DFT results

formula & symmetry & system & method & remark & result \\
\hline
Si & - & Mg_i, ground-state configuration in each charge state & r²SCAN & - & diagonal component of the isotropic elastic dipole tensor, P11 = P22 = P33 (charge state +1, EF at VBM, positive for lattice expansion) 7.4 eV \\
CsCl-type NiAl & - & Si_Al & GGA-PBEsol & not checked against measurements & elastic dipole P, with Pij = P δij (positive for expansion of the host) -2.2 eV \\
zinc-blende SiGe & F-43m & interstitial vanadium (V, which isn't a vacancy), an ordered alloy, in the lowest form on its migration path & r²SCAN & not checked against measurements & diagonal component of the isotropic elastic dipole tensor, P11 = P22 = P33 (charge state +2, EF at VBM, positive for lattice expansion) 5.5 eV \\